Computed values

| Compound | Space group | System | experimental value | Functional | Remark | Surface energy per unit area [J/m²] |
|---|---|---|---|---|---|---|
| monteponite (CdO) | - | (110) surface plane, slab thickness = 6.6 Å | CdO (Fm-3m): mean surface energy = 0.5 J/m² (rough surface enthalpy from heat of dissolution of powder, heat of solution calorimetry) | DFT (PBEsol) | - | 1.33 |
| In3As2Sb | I-4m2 | (100) surface plane, slab thickness = 8.9 Å | - | DFT (PBE) | doubtful: it includes the strain energy of another functional's geometry | 0.37 |
| Co2PdNi | R-3m | (11-20) surface plane, slab thickness = 3.8 Å | - | DFT (PBEsol) | - | 2.40 |
| CoNiSi2 | P21 | (001) surface plane, slab thickness = 4.5 Å | - | revPBE | doubtful: it includes the strain energy of another functional's geometry | 1.36 |
| TiGe2O6 | C2 | (001) surface plane, slab thickness = 5.9 Å | - | optB88-vdW | doubtful: it includes the strain energy of another functional's geometry | 1.49 |
| SrCuNiAs2 | I-4m2 | (100) surface plane, slab thickness = 6.2 Å | - | DFT (PBEsol) | - | 1.04 |
| ZrSiC2 | R3m | (11-20) surface, 8.2 Å film | - | PBE+rVV10L | doubtful: it includes the strain energy of another functional's geometry | 1.48 |
| trigonal SrGe2 | - | (11-20) surface plane, slab thickness = 6.3 Å | - | DFT (PBE) | - | 0.60 |
| TiSi | Cmmm | (010) surface, 10.3 Å film | - | DFT (PBEsol) | - | 1.39 |
| Mo2CoS4 | C2/m | (001) surface plane, slab thickness = 10.8 Å | - | DFT (PBE) | - | 1.75 |
| HfSiC2 | P3m1 | (11-20) surface plane, slab thickness = 8.3 Å | - | DFT (LDA) | - | 1.70 |
| SrCaSn | Pnma | (010) surface plane, slab thickness = 7.7 Å | - | DFT (PBEsol) | - | 0.79 |
| In3NPAs | P3m1 | (11-20) surface, 6.0 Å film | - | DFT (PBEsol) | - | 0.56 |
| scheelite-type KO4I | - | (001) surface plane, slab thickness = 9.7 Å | - | DFT (LDA) | doubtful: it includes the strain energy of another functional's geometry | 0.26 |
| W2Cr5 | C2/m | (110) surface plane, slab thickness = 12.0 Å | - | SevenNet-0 (machine-learned potential) | - | 3.26 |
| In3AuSn | Cm | (010) surface plane, slab thickness = 3.5 Å | - | MACE-MPA-0 (machine-learned potential) | - | 0.36 |
| CdHgZn3S5 | R3m | (11-20) surface plane, slab thickness = 7.8 Å | - | DFT (PBEsol) | - | 0.35 |
| NbP | I41md | (110) surface, 5.9 Å film | - | PET-MAD-S 1.6 (machine-learned potential) | - | 2.19 |
| VCo2Si | Fm-3m | (110) surface, 4.0 Å film | - | SevenNet-0 (machine-learned potential) | - | 1.77 |
| BeZnO2 | I-42d | (110) surface, 7.5 Å film | - | CHGNet 0.3.0 (machine-learned potential) | - | 0.81 |
| Ti2SiGe3 | C2 | (100) surface, 8.6 Å film | - | PET-OMAD-S (machine-learned potential) | - | 1.61 |
| YSn3 | Pm-3m | (111) surface plane, slab thickness = 5.3 Å | - | DFT (LDA) | - | 0.70 |
| Al6As5P | Cm | (010) surface plane, slab thickness = 12.1 Å | - | DFT (r2SCAN) | - | 0.86 |
| YScInN3 | I4mm | (110) surface plane, slab thickness = 7.0 Å | - | DFT (LDA) | doubtful: it includes the strain energy of another functional's geometry | 1.19 |